Computed values

crystal; space group; functional; calculated E_gap [eV]
WPd6Au2; C2/m; HSE12s; 0.0